At the HSE level, CuBa2O2F in R-3m shows a computed Eg of 3.8 eV.
At the evGW0@r2SCAN level, Cu2CaSiO4 in I-42m (remark: doubtful: differences from other cells or methods may come from unequal k-meshes, smearings or other settings) shows a computed minimum direct band gap of 2.270 eV.
According to r2SCAN+D4, Al2Li2SeS3 in C2 has a computed Eg of 3.8 eV.
According to SCAN+rVV10, AlBNP in Pmc2_1 (+3% biaxial strain parallel to (100)) has a computed minimum direct band gap of 1.247 eV.
According to r²SCAN, rhombohedral perovskite NbKO3 has an a-axis length of 5.680 angstrom, a unit cell dimension c of 6.984 angstrom, a theoretical density of 4.595 g/cm^3, a mean NN distance of 2.067 angstrom, a minimum distance from O to its nearest neighbors of 1.893 angstrom and a d_max from O to its first coordination shell of 2.141 angstrom. As measured, NbKO3 (orthorhombic, Amm2) has a density of 4.621 g/cm³ (single crystal).
According to GGA-PBEsol, K2GeCl6 in I4/m (under +4.5% shear between [100] and [001]) has a frequency of the lowest Γ-point optical mode (negative values denote imaginary frequencies) of 28.67 cm-1, a mean high-frequency relative permittivity of 3.059 and a polarization-averaged long-wavelength refractive index of 1.749.
At the LDA level, Cu2Rh4WMo in Cmmm (remark: doubtful: it includes the strain energy of another functional's geometry) shows a WRh2Cu–MoRh2Cu mixing energy (I4/mmm endmembers as reference) of -0.183 meV/atom.
According to MEAM (force field), Fe3Mn in Pm-3m has a mean atomic volume of 12 Å3/atom.
At the PBEsol+DMFT level, MgTaRu2 in P4/mmm shows a computed Eg of 0.0 eV.
According to HSE, FeRh3Al2 in P4/mmm (+3% uniaxial strain along [100]) has a density of electronic states g(E) within roughly 0.2 eV on either side of the Fermi level of 0.202 states/eV per atom, an electron spin polarization in an energy window around EF of -14.93 %, a maximum atom-resolved spin moment of 3.671 μ_B, an elastic strain energy of 3.406 meV/atom and a longitudinal stress in uniaxial tension (+) or compression (−) of 5.758 GPa.
According to r²SCAN, CuAgV2O6 in R3 has a highest Γ-point phonon frequency of the simulation cell of 764.8 cm-1 and a CuVO3–AgVO3 mixing energy (R-3 endmembers as reference) of 27.60 meV/atom.
According to r2SCAN+D3(BJ), NbCdI4 in C2/m has a formation energy of -0.7 eV atom⁻¹.